Simulation summary

1. Mn in P4₁32, #213, (100) slab, 2 Mn termination above Mn: r²SCAN workfunction 4.1 eV [lab value: Mn (I-43m): work function = 3.9 eV (polycrystal, preferred literature value)]
2. Pd₆Mg₅Si in Cmmm, #65, (001) slab, 3 Mg termination above 3 Pd: r²SCAN workfunction 3.1 eV
3. CaCuO2 in P4/mmm, (001) surface, ending in half a plane of Ca over CuO2: r²SCAN (remark: The ionisation energy lies outside the usual range, so it may be wrong) workfunction 1.2 eV
4. Pt₄Ni₃Ta in I4/mmm, #139, (114) slab, Pt4Ni3Ta termination above Pt4Ni3Ta: r²SCAN workfunction 5.1 eV
5. V8Ru in I4/mmm, (110) surface, ending in 3 V over 3 V: r²SCAN workfunction 4.9 eV
6. VLaGe₃ in P6₃/mmc, #194, (0001) slab, V termination above LaGe₃: r²SCAN workfunction 3.3 eV
7. InCuNiTi in F4̄3m, #216, (110) slab, InCuNiTi termination above InCuNiTi: r²SCAN workfunction 4.4 eV
8. Nb₃NiS₆ in P6₃22, #182, (101̄1) slab, S termination above Nb, S, S, Nb, S and Ni: r²SCAN workfunction 4.6 eV
9. RhPtCa₂O₆ in C2/m, #12, (001) slab, CaO termination above O: r²SCAN workfunction 3.5 eV
10. 2H-AlAuO₂, (101̄1) slab, O (out of AuO) termination above Al: r²SCAN workfunction 6.7 eV
11. YMgAu4 in C2/m, (20-1) surface, ending in MgAu2 over YAu2: r²SCAN workfunction 4.2 eV
12. Ag₅Cu in P4/mmm, #123, (100) slab, 3 Ag termination above CuAg₂: r²SCAN workfunction 4.2 eV
13. Mo₂MgSi₂ in P4/mbm, #127, (001) slab, MgSi₂ termination above 2 Mo: r²SCAN workfunction 4.5 eV
14. Zn₂PtSc in Pmmn, #59, (010) slab, Zn termination above Zn: r²SCAN workfunction 4.2 eV
15. CuZr₄P in P4/mcc, #124, (100) slab, Cu termination above Zr: r²SCAN workfunction 3.9 eV
16. GaCr₂V in Ama2, #40, (011) slab, VCrGa termination above V: r²SCAN workfunction 4.7 eV